Computed values

transition-state theory on r2SCAN+rVV10 (no better than guessing on published processes) gives the initial uptake of tetrakis(dimethylamido)hafnium after the inhibitor acetylacetone (enol) (100 Pa; a layer with a one-molecule gap in each cell wherever it stays) on bare W(110) versus amorphous Si3N4 with 4.3 NH2 and 4.3 NH per nm² (precursor at 10 Pa) (remark: this method missed its lab check on sticking probabilities; first steps on ideal surfaces, not a film's selectivity; one patch of a glass that a learned potential made; the slab has a lower form; this approach missed its lab check on selectivity; uptake on W(110) is rough) a log10(R_W(110)/R_Si3N4) for uptake at 150 °C of -2.6, a log10(R_W(110)/R_Si3N4) for uptake at 250 °C of -2.5 and a log10(R_W(110)/R_Si3N4) for uptake at 350 °C of -2.2.